First-principles data

Au2PdMn6 in Fmmm / r2SCAN / ρ_calc 9.97 g/cc / energy relative to competing phases 8 meV/atom / cohesive energy (E_coh) 3.71 eV/atom / density of states at the Fermi level 0.49 per eV per atom
Cu5Se2S10 in P2/m / r2SCAN+rVV10 / ρ_calc 4.48 g/cc / energy relative to competing phases 36 meV/atom / cohesive energy (E_coh) 3.50 eV/atom / density of states at the Fermi level 0.45 per eV per atom
Ta3N4 in I-43d / PBE / ρ_calc 14.25 g/cc / energy relative to competing phases 448 meV/atom / cohesive energy (E_coh) 7.16 eV/atom / density of states at the Fermi level 0.81 per eV per atom
AlCu2Li in Fm-3m / r2SCAN / ρ_calc 5.39 g/cc / energy relative to competing phases -13 meV/atom / cohesive energy (E_coh) 3.45 eV/atom / density of states at the Fermi level 0.27 per eV per atom
AlIr3Ca2 in R-3m / r2SCAN / ρ_calc 10.65 g/cc / density of states at the Fermi level 0.619 per eV per atom
SiNF in Pmn2_1 / optB86b-vdW / ρ_calc 2.92 g/cc
BeCo in Pm-3m / r2SCAN / ρ_calc 6.62 g/cc / cohesive energy (E_coh) 4.44 eV/atom / density of states at the Fermi level 0.85 per eV per atom [measured: density 6.307 g/cm³ (X-ray density)]
Al2PdS4 in P2_1/c / r2SCAN+rVV10 / ρ_calc 3.28 g/cc / cohesive energy (E_coh) 4.45 eV/atom
Cu3Tl4F12 in P-1 / PBE / ρ_calc 6.32 g/cc / energy relative to competing phases 9 meV/atom / cohesive energy (E_coh) 3.36 eV/atom
InNaCs2F6 in Fm-3m / r2SCAN / ρ_calc 4.90 g/cc / energy relative to competing phases -42 meV/atom / cohesive energy (E_coh) 4.03 eV/atom [measured: density 4.87 g/cm³ (K2NaCrF6 type, X-ray density)]
RhPt3Zn4 in Im-3m / PBE / ρ_calc 13.77 g/cc / energy relative to competing phases 15 meV/atom / cohesive energy (E_coh) 3.86 eV/atom / density of states at the Fermi level 0.18 per eV per atom
Ra2RbSbBr2 in P-3m1 / r2SCAN+rVV10 / ρ_calc 5.19 g/cc / energy relative to competing phases 27 meV/atom / cohesive energy (E_coh) 3.43 eV/atom
InAg2Li2 in P4_12_12 / r2SCAN / ρ_calc 6.76 g/cc / energy relative to competing phases 46 meV/atom / cohesive energy (E_coh) 2.47 eV/atom / density of states at the Fermi level 0.36 per eV per atom
Mo3V in R-3m, spin-unpolarized / r2SCAN / ρ_calc 9.37 g/cc / cohesive energy (E_coh) 5.49 eV/atom / density of states at the Fermi level 0.531 per eV per atom
AlInMn4Mo2 in R-3m / r2SCAN / ρ_calc 7.49 g/cc / energy relative to competing phases 103 meV/atom / cohesive energy (E_coh) 3.80 eV/atom / density of states at the Fermi level 0.50 per eV per atom
AlInBr4 in I4_1/a / r2SCAN+rVV10 / ρ_calc 3.91 g/cc / energy relative to competing phases 20 meV/atom / cohesive energy (E_coh) 3.15 eV/atom
cubic scandium mononitride / r2SCAN+rVV10 / ρ_calc 4.33 g/cc / cohesive energy (E_coh) 6.76 eV/atom [measured: density 4.2 g/cm³, cohesive energy 6.7 eV per atom (rock-salt)]
zircon-type hafnium orthosilicate / PBE / ρ_calc 6.77 g/cc / cohesive energy (E_coh) 7.05 eV/atom [measured: density 6.976 g/cm³ (hafnon, X-ray)]
BeSc6P in P2_1/m / r2SCAN / ρ_calc 3.07 g/cc / energy relative to competing phases 61 meV/atom / cohesive energy (E_coh) 4.34 eV/atom / density of states at the Fermi level 0.68 per eV per atom
ScLiSe2 in Cmmm / r2SCAN+rVV10 / ρ_calc 4.28 g/cc / energy relative to competing phases 16 meV/atom / cohesive energy (E_coh) 4.63 eV/atom
LaBa2CsS4 in Cmmm / r2SCAN+rVV10 / ρ_calc 4.33 g/cc / energy relative to competing phases 15 meV/atom / cohesive energy (E_coh) 5.03 eV/atom
tetragonal perovskite bismuth cobaltite / r2SCAN+U / ρ_calc 7.95 g/cc / energy relative to competing phases 42 meV/atom
V2KCs3O6F2 in P-3m1 / r2SCAN+rVV10 / ρ_calc 3.96 g/cc / cohesive energy (E_coh) 4.98 eV/atom
LaFeAs2 in P4/nmm / r2SCAN / ρ_calc 6.81 g/cc / energy relative to competing phases 42 meV/atom / cohesive energy (E_coh) 4.51 eV/atom / density of states at the Fermi level 0.28 per eV per atom